Calculated properties

aqueous species Bi(C₂H₅NO₂)(OH)(H₂O)₃²⁺, pentagonal pyramidal, singlet, ligand bound by 2 carboxyl O, protonated at amine N; ligand, in any protonation state: glycinate; B3LYP-D4/C-PCM with 12 explicit outer waters; Bi–O(ligand carboxyl) bond distance (mean) 2.611 Å; average Bi–O distance to the hydroxo ligands 2.147 Å; average bismuth–water bond length 2.440 Å; hydrogen-bond number NHB (donor: solute, acceptor: outer waters) 10; count of accepted hydrogen bonds from outer-sphere water 4
aqueous species Bi(C₂H₃O₂)(H₂O)₆²⁺, dodecahedral, singlet, ligand bound by 2 carboxyl O; ligand, in any protonation state: acetate; B3LYP-D4/C-PCM with 12 explicit outer waters (remark: a structure keeps a stray imaginary mode); Bi–O(ligand carboxyl) bond distance (mean) 2.538 Å; average bismuth–water bond length 2.538 Å; hydrogen-bond number NHB (donor: solute, acceptor: outer waters) 12; count of accepted hydrogen bonds from outer-sphere water 5